Calculations on an isolated pair of neutral B and Si atoms (lowest electronic state found) with scalar-relativistic r2SCAN yield a HOMO level at 1.3 Å separation of -6.23 eV, a HOMO level at 1.4 Å separation of -5.90 eV, a HOMO level at 1.5 Å separation of -5.58 eV and a HOMO level at 1.6 Å separation of -5.67 eV.

Calculations on gaseous Si(NMe2)3(OH) (name: tris(dimethylamino)(hydroxy)silane) with ωB97X-D3(BJ) yield a zero-point vibrational energy of 7.214 eV.